Q: What does RPBE give for a single Rh adatom on Rh(111) with Sb in a quarter of its top layer (remark: not checked against measurements; the added element's arrangement is assumed)?
A: The hopping diffusion barrier in the easiest direction is 0.158 eV.

Task: estimate the detailed balance with unit sticking on optB88-vdW//rev-vdW-DF2 result for AlH2(CH3O) adsorbed on Al-terminated D023-ZrAl3(110) (remark: the same calculation in rev-vdW-DF2 missed its lab check on binding energies).
Answer: log10 of the desorption rate constant in s⁻¹ (200 °C) -8.0, log10 of the desorption rate constant in s⁻¹ (300 °C) -3.6 and log10 of the desorption rate constant in s⁻¹ (400 °C) -0.5

Task: estimate the r²SCAN result for a Zn atom (bonded to 3 O and 1 H; to 4 O without the defect; 1.85 Å from the defect) at an O vacancy holding one H (charge +1; as H on metal; the missing O was bonded to 4 Zn; nearest metals Zn at 1.6 Å, Zn at 2.0 Å, Zn at 2.1 Å, Zn at 2.9 Å and Zn at 3.5 Å) in amorphous Ga-Zn-O with Ga:Zn = 1:5 (remark: not checked against measurements; a learned potential made the glass; without the cell's charged background, about 0.2 eV higher per unit of positive charge; with the core hole its sign may differ).
Answer: initial-state Zn 1s binding-energy shift (relative to its element's mean in the defect-free film) 0.58 eV and initial-state Zn 1s binding-energy shift (relative to the same atom without the defect) 0.82 eV

Q: What does r2SCAN-D4/SMD//B3LYP-D4 give for Si–O bond scission in SiF<sub>3</sub>-OSi(OH)<sub>3</sub>, a molecular model of SiO<sub>2</sub>, via acidic hydrolysis with H<sub>3</sub>O⁺ in water (6 further explicit waters, etchant at 1 mol/L, associative path) (remark: this method missed its lab check; the change with temperature is unreliable; probably too high, as the hydronium must stay beside the bond)?
A: The log10 of the Eyring rate per bond in s⁻¹ (80 °C, 1 mol/L of etchant) is 5.6 and the log10 of the Eyring rate per bond in s⁻¹ (160 °C, 1 mol/L of etchant) is 4.9.

Task: estimate the RPBE ΔSCF on r2SCAN+rVV10 geometries result for a Cl atom (bonded to Ta of the surface; one of 3 alike) of reacted SnCl4 (split into Cl2Sn (on Ta) and 2 × Cl (on Ta)) on bare cubic TaN(100), distorted (coverage 0.65 per nm²) (remark: its lab check passed, but had no case like this; the thin slab distorts; the surface is metastable, as it has a lower form; the slab is probably too thin, so it may be 0.4 eV off; other products may be lower).
Answer: core-level Cl 2p3/2 binding energy (from the Fermi level, calibrated to one measured line) 198.57 eV

Q: What does r2SCAN molecular dynamics give for the recoil ejection of SiF2(OH) from the surface of reconstructed amorphous SiO<sub>2</sub> with free OH after addition of HF at 5.5 per nm² (kick along the outward normal to the group SiF2(OH) as a whole, which has 1 Si-O bond to the surface and whose Si lies 1.40 Å below the highest atom, 1.45 nm² cell at 0 K, one trajectory after a recoil of 14.24 eV) (remark: a learned potential made the glass)?
A: The rise of the SiF2(OH) (at 10.3 fs) is 0.580 Å, the rise of the SiF2(OH) (at 19.3 fs) is 1.03 Å, the rise of the SiF2(OH) (at 31.3 fs) is 1.55 Å, the rise of the SiF2(OH) (at 44.8 fs) is 2.03 Å, the rise of the SiF2(OH) (at 62.8 fs) is 2.51 Å and the rise of the SiF2(OH) (at 91.3 fs) is 3.02 Å.

Q: What does r2SCAN molecular dynamics give for the recoil ejection of HfCl2 from the surface of (-111) surface of monoclinic HfO<sub>2</sub>, originally clean, then Cl-substituted (O replaced by 2 Cl, 0.8 per nm²) (kick along the outward normal to the group HfCl2 as a whole with ligands that it shared with its neighbours, which has 5 Hf-O and 3 Cl-Hf bonds to the surface and whose Hf lies 1.77 Å below the highest atom, 1.31 nm² cell at 0 K) (remark: not checked against measurements)?
A: The outward kinetic energy left to the HfCl2O once it has escaped (estimated after a recoil of 18.04 eV) is 0.55 eV, the outward kinetic energy left to the HfCl2O once it has escaped (estimated after a recoil of 20.07 eV) is 2.14 eV and the outward kinetic energy left to the HfCl2O once it has escaped (estimated after a recoil of 27.81 eV) is 8.29 eV.

Q: What does r²SCAN give for the orthorhombic platinum monosilicide (100) surface (space group Pnma) (MnP-type structure, axes b < a < c, 16.8 Å slab, relaxed in the 1×1 cell, cut between atomic planes 0.81 Å apart, with Si outermost on both sides, for the Pt atom 1.03 Å below the outermost atom) (remark: in r2SCAN the structure is unstable, or nearly so, even before it's strained)?
A: The outward displacement from the bulk site is -0.05 Å, the lateral displacement from the bulk site is 0.14 Å, the Bader charge is -1.43 e and the shortest Pt-Si distance is 2.34 Å.

Task: estimate the LC-ωPBE-D3(BJ)/SMD//B3LYP-D4 result for Ge-Ge bond cleavage in Ge(OH)<sub>3</sub>-GeH<sub>3</sub> (a cluster model of germanium) by NH<sub>2</sub>O⁻ in aqueous solution (3 further explicit waters, etchant at 1 mol/L, associative path) (remark: this method missed its lab check; the change with temperature is unreliable; ωB97M-V's barriers for Ge and SiGe are far above those from measured etch rates).
Answer: log10 of the Eyring rate per bond in s⁻¹ (80 °C, 1 mol/L of etchant) -2.4

Task: estimate the RPBE//r2SCAN+rVV10 result for the reaction H2O(g) → O(surface) + H2(g) on 2×1 dimer-reconstructed (100) face of Si<sub>0.5</sub>Ge<sub>0.5</sub>, with one H bonded to each dimer atom, once it has adsorbed 19.6 × 10¹⁴ O cm⁻² (1.23 nm² cell) (remark: r2SCAN+rVV10 missed its lab check on metals; a rebuilt layer, which a real surface needn't reach; one random arrangement of the alloy).
Answer: mean reaction energy (from zero up to this coverage) -0.93 eV

Task: estimate the rev-vdW-DF2 result for the reaction Co(PF3)4* → Co(PF3)3* + PF3* on Co/Si-terminated CoSi2(110) (remark: this method missed its lab check).
Answer: activation barrier from the adsorbed reactant 0.36 eV

Q: What does r²SCAN give for a near-interface Ga dangling bond with three N back-bonds at SiO<sub>2</sub> on both polar faces of GaN (0.7 Å into the GaN from interface 1, the Ga face, (0001), of GaN against SiO2, total charge 0, reaction: Ga• + HCl → Ga-Cl + H) (remark: one path at one site in one model; the released atom ends up bonded, not free; an end point may not be fully relaxed; the path dips below its start; not checked against measurements)?
A: The energy of the initial state relative to the neutral dangling bond alone and HCl in the gas is 0.47 eV.